{"formula": "Hf3ZrO8", "sg": "Cm", "xc": "SevenNet-0+D3(BJ) (machine-learned potential)", "bulk modulus [GPa]": 193}
{"formula": "AlMo", "sg": "C2/m, monoclinic", "xc": "SCAN+rVV10", "calculated band gap [eV]": 0.0}
{"formula": "SnS2", "sg": "R-3m", "case": "+1.5% biaxial strain in the (10-10) plane", "xc": "r2SCAN+D3(BJ)", "lattice constant a [Å]": 3.659, "lattice constant c [Å]": 54.30, "density [g/cm³]": 4.298, "mean distance to the nearest neighbour [Å]": 2.559, "shortest distance from Sn to its first shell of neighbours [Å]": 2.559, "longest distance from Sn to its first shell of neighbours [Å]": 2.584, "observed": "unstrained SnS2 (berndtite, P-3m1): density = 4.5 g/cm³ (synthetic); unstrained SnS2 (rhombohedral R-3m): a = 3.64, c = 53 Å"}
{"formula": "Sn2SSe", "sg": "Pmc2_1, orthorhombic", "xc": "HSE06@PBE", "calculated band gap [eV]": 0.8}